DFT results

Q: What does r²SCAN+rVV10//rev-vdW-DF2 give for the reaction AlH2(Cp)* → AlH(Cp)* + H* on Al-terminated θ-CuAl2(001) (remark: this method puts whole depositions too far uphill)?
A: The reaction energy relative to isolated adsorbed species, without coadsorbate interactions is 0.34 eV.

Task: estimate the PBE0-D3(BJ)//ωB97X-D3(BJ) result for electron-impact ion-pair formation from gas-phase WF3(OH) giving WF2(OH)⁺ and F⁻ (remark: not checked against measurements; a ground state's spin is unsure).
Answer: 0 K thermochemical threshold energy 9.79 eV

Task: estimate the rev-vdW-DF2//r²SCAN+rVV10 result for the reaction Ge2H5* → GeH2* + GeH3* (decomposition of an adsorbed fragment; the group's GeH3 moves to a surface Si atom that is two bonds from its site, and its Ge atom bonds to a surface Si atom that is three or more bonds from its site) at the two atoms of one dimer (Si-Ge2H5 and Si-H) on (001)-(2×1) surface of Si, clean away from the reaction site (2.36 nm² cell) (remark: not checked against measurements; the surface rearranged as it relaxed).
Answer: E_rxn to the product, at the best site located -0.74 eV

Q: What does CCSD(T)//ωB97X-D3(BJ) give for the gas-phase dissociative electron attachment e⁻ + Rh(OMe) → Rh + OCH3⁻ (remark: not checked against measurements; a ground state's spin is unsure; an atom's spin-orbit lowering may be too small)?
A: The 0 K thermochemical threshold energy is 1.01 eV.

Task: estimate the PBE0-D3(BJ)//ωB97X-D3(BJ) result for the ionizing collision of an electron with a free ZrF3(OH) molecule producing ZrF2(OH) + F⁺ + 2e (remark: not checked against measurements).
Answer: 0 K thermochemical threshold energy 24.00 eV

Task: estimate the transition-state theory on rev-vdW-DF2//r²SCAN+rVV10 result for the reaction O-H* + Ru(tmm)(CO)3 → O-Ru(CO)3(tmm·H)* (Ru(tmm)(CO)3 = tricarbonyl(trimethylenemethane)ruthenium) at a full inhibitor layer of trimethoxy(phenyl)silane (bound by SiPh(OMe)3 + H* → SiC8H11O2* + CH4O; 2.1 per nm²) on amorphous SiO2 with 4.1×10¹⁴ OH/cm² (1.45 nm² cell, gas at 10 Pa) (remark: not checked against measurements; one patch of a glass that a learned potential made; the slab has a lower form; with estimated vibrations).
Answer: Arrhenius parameter Ea for the rate constant from the adsorbed state at 250 °C 1.74 eV, log10 of the rate constant from the adsorbed state in s⁻¹ at 250 °C -4.8, log10 kr (reverse reaction, kr in s⁻¹) at 250 °C 4.4 and log10(forward TOF / s⁻¹) at 250 °C, without the back reaction -13.7

Q: What does PBEsol + Boltzmann transport give for ThCr2Si2-type ScCo2Si2 (remark: the same calculation in r2SCAN missed its lab check)?
A: The ρa(673 K), phonon-limited is 52.1 micro-ohm cm, the c-axis phonon-limited resistivity at 673 K is 24.6 micro-ohm cm and the average electrical resistivity over crystal directions at 673 K, phonon scattering only is 38.0 micro-ohm cm.

Task: estimate the LAK on r²SCAN geometries result for the Fd-3m germanium host with aluminum impurities at 3.12% occupancy of the Ge site (1.4×10²¹ cm⁻³) (periodic array of neutral dopants, at the undoped r2SCAN lattice, no spin-orbit coupling, conduction band edge taken at L) (remark: not checked against measurements).
Answer: distance of EF below the VB edge 0.464 eV and depth of EF below the CB edge 1.210 eV